BaTiO$_{3}$ perovskite with 1 Ti on Ba sites and 1 barium vacancy per 8 f.u., Pm-symmetry configuration, lowest in energy of those found, stress σ = 0, pseudocubic directions with c ≥ b ≥ a by LDA (remark: the same calculation in PBEsol on the r2SCAN+rVV10 structure missed its lab check) → optical dielectric constant along the a axis 5.96, optical dielectric constant along the b axis 5.99, optical permittivity ε$_{∞}$ along c 5.22
anatase cell of 8 TiO$_{2}$ units in which magnesium replaces 1 of the titanium atoms and fluorine replaces 2 of the oxygen atoms, stress-free Cm phase, most stable arrangement tested, ideal anatase frame with a ≤ b by GGA-PBEsol (remark: the same calculation in PBEsol on the r2SCAN+rVV10 structure missed its lab check) → optical dielectric constant along the a axis 6.03, optical dielectric constant along the b axis 5.42, optical permittivity ε$_{∞}$ along c 5.36
rutile TiO2 with 1 Mg for Ti and 1 O vacancy in 8 formula units, lowest arrangement found, (110) film clamped to the lattice of SnO2, space group P1, the ideal rutile cell's axes a ≤ b by PBEsol on r2SCAN+rVV10 geometries (remark: this method missed its lab check; for one orientation of the dopants) → optical dielectric constant along the a axis 5.65, optical dielectric constant along the b axis 5.65, optical permittivity ε$_{∞}$ along c 5.92
perovskite PbTiO3, (001) film at +3% biaxial strain, space group Amm2, pseudocubic axes a ≤ b by LDA (remark: the same calculation in PBEsol on the r2SCAN+rVV10 structure missed its lab check; functionals give different space groups) → optical dielectric constant along the a axis 7.11, optical dielectric constant along the b axis 7.11, optical permittivity ε$_{∞}$ along c 7.60
Ca$_{2}$SnO$_{4}$ in the Ruddlesden-Popper structure, stress-free, space group Pbca, the ideal Ruddlesden-Popper cell's axes a ≤ b by GGA-PBEsol (remark: the same calculation in PBEsol on the r2SCAN+rVV10 structure missed its lab check) → optical dielectric constant along the a axis 3.99, optical dielectric constant along the b axis 3.99, optical permittivity ε$_{∞}$ along c 3.88
SrTiO$_{3}$ (perovskite, 8 f.u. cell, 3 Y in place of Sr, 3 Al in place of Ti), space group P1, single quasi-random configuration, relaxed stress-free cell, referred to pseudocubic axes a ≤ b ≤ c by PBEsol on r2SCAN+rVV10 geometries (remark: this method missed its lab check) → optical dielectric constant along the a axis 5.41, optical dielectric constant along the b axis 5.41, optical permittivity ε$_{∞}$ along c 5.33
rutile-phase TiO$_{2}$ containing 1 Al and 1 Ta in place of Ti atoms per 8 formula units, (001) epilayer, -2% biaxial strain, most stable atomic arrangement identified, sp. gr. Cm, ideal rutile crystal axes chosen so that a ≤ b by PBEsol on r2SCAN+rVV10 geometries (remark: this method missed its lab check) → optical dielectric constant along the a axis 6.71, optical dielectric constant along the b axis 6.71, optical permittivity ε$_{∞}$ along c 7.49
a (110) superlattice of rock-salt SrO and BaO, 2 and 1 cation planes in turn, stress-free, space group Immm, pseudocubic axes a ≤ b by PBEsol on r2SCAN+rVV10 geometries (remark: this method missed its lab check) → optical dielectric constant along the a axis 4.02, optical dielectric constant along the b axis 4.02, optical permittivity ε$_{∞}$ along c 4.05
anatase TiO$_{2}$ supercell of 24 formula units with 2 Ti replaced by La and 1 O vacancy, lowest-energy configuration found, zero stress, space group Pmm2, ideal anatase axes a ≤ b by LDA (remark: the same calculation in PBEsol on the r2SCAN+rVV10 structure missed its lab check; the anatase cell is partly reconstructed) → optical dielectric constant along the a axis 6.54, optical dielectric constant along the b axis 6.39, optical permittivity ε$_{∞}$ along c 6.05
Sr$_{3}$Zr$_{2}$O$_{7}$ in the Ruddlesden-Popper structure, (001) film at 0% biaxial strain, space group Cmc21, the ideal Ruddlesden-Popper cell's axes a ≤ b by LDA (remark: the same calculation in PBEsol on the r2SCAN+rVV10 structure missed its lab check) → optical dielectric constant along the a axis 4.39, optical dielectric constant along the b axis 4.39, optical permittivity ε$_{∞}$ along c 4.33
rutile TiO2 with 1 Hf for Ti in 8 formula units, (101) film clamped to the lattice of IrO2, space group P-1, the ideal rutile cell's axes by PBEsol on r2SCAN+rVV10 geometries (remark: this method missed its lab check; for one orientation of the dopants) → optical dielectric constant along the a axis 7.12, optical dielectric constant along the b axis 6.85, optical permittivity ε$_{∞}$ along c 8.13
(Y, H) co-doped rutile TiO$_{2}$ (1 Ti-site Y and 1 interstitial H in 16 f.u.), most stable of the configurations tested, unstressed P1 structure, axes as in ideal rutile with a ≤ b by PBEsol on r2SCAN+rVV10 geometries (remark: this method missed its lab check; the rutile cell can't hold a distortion that may lower it) → optical dielectric constant along the a axis 6.85, optical dielectric constant along the b axis 6.87, optical permittivity ε$_{∞}$ along c 8.06
TiO$_{2}$ (anatase, 8 f.u.) with 4 of the Ti sites occupied by In and 2 of the O sites vacant, most stable of the configurations tested, unstressed C2/m structure, axes as in ideal anatase with a ≤ b by PBEsol on r2SCAN+rVV10 geometries (remark: this method missed its lab check; the anatase cell is partly reconstructed) → optical dielectric constant along the a axis 4.43, optical dielectric constant along the b axis 4.59, optical permittivity ε$_{∞}$ along c 4.71
Ruddlesden-Popper Sr2TiO4, (001) film at +2% biaxial strain, space group Fmm2, the ideal Ruddlesden-Popper cell's axes a ≤ b by GGA-PBEsol (remark: the same calculation in PBEsol on the r2SCAN+rVV10 structure missed its lab check) → optical dielectric constant along the a axis 5.02, optical dielectric constant along the b axis 5.02, optical permittivity ε$_{∞}$ along c 4.84
anatase cell of 16 TiO$_{2}$ units in which beryllium replaces 1 of the titanium atoms and fluorine replaces 2 of the oxygen atoms, most stable of the configurations tested, unstressed, P1 space group, axes in the ideal anatase setting with a ≤ b by GGA-PBEsol (remark: the same calculation in PBEsol on the r2SCAN+rVV10 structure missed its lab check) → optical dielectric constant along the a axis 6.38, optical dielectric constant along the b axis 6.46, optical permittivity ε$_{∞}$ along c 5.77
perovskite BaTiO3 with 2 La for Ba and 1 Ba vacancy in 8 formula units, lowest arrangement found, stress-free, space group Cm, pseudocubic axes a ≤ b ≤ c by GGA-PBEsol (remark: the same calculation in PBEsol on the r2SCAN+rVV10 structure missed its lab check) → optical dielectric constant along the a axis 6.28, optical dielectric constant along the b axis 6.31, optical permittivity ε$_{∞}$ along c 6.31